{"compound": "Al3NP2", "space_group": "C222", "system": "neutral nitrogen antisite on the phosphorus site (NP) (site 1 of 3), 24-atom supercell, referenced to the pure elements", "method": "AM05", "remark": "doubtful: it includes the strain energy of another functional's geometry", "E_form [eV]": -0.86}
{"compound": "In4Ga3As7", "space_group": "P1", "system": "neutral arsenic monovacancy (VAs) (next to 2 Ga and 2 In), 28-atom supercell, referenced to the pure elements", "method": "MACE-MPA-0 (machine-learned potential)", "E_form [eV]": 2.13}
{"compound": "6H-SiC", "system": "neutral carbon monovacancy (VC) (site 1 of 3), 48-atom supercell, C-rich conditions", "method": "revPBE", "remark": "doubtful: it includes the strain energy of another functional's geometry", "E_form [eV]": 4.08}
{"compound": "Mo2S2SeTe", "space_group": "P3m1", "system": "neutral Te-on-Mo antisite (next to 6 S), 24-atom cell, from the pure elements", "method": "r²SCAN", "remark": "doubtful: it includes the strain energy of another functional's geometry", "E_form [eV]": 5.95}
{"compound": "Ga6AlAs6Sb", "space_group": "P1", "system": "neutral gallium monovacancy (VGa) (site 2 of 6), 28-atom supercell, referenced to the pure elements", "method": "RPBE", "remark": "doubtful: it includes the strain energy of another functional's geometry", "E_form [eV]": 2.49}
{"compound": "GeSi2C2Sn", "space_group": "P3m1", "system": "neutral germanium monovacancy (VGe), 24-atom supercell, referenced to the pure elements", "method": "r²SCAN", "remark": "doubtful", "E_form [eV]": 1.32}
{"compound": "spinel Lu2CdSe4", "system": "neutral cadmium antisite on the lutetium site (CdLu), 28-atom supercell, referenced to the pure elements", "method": "GGA-PBEsol", "remark": "doubtful", "E_form [eV]": 4.61}
{"compound": "orthorhombic SiS2", "space_group": "Ibam", "system": "neutral sulfur antisite on the silicon site (SSi), 36-atom supercell, S-rich conditions", "method": "MACE-MPA-0+D3(BJ) (machine-learned potential)", "E_form [eV]": 1.77}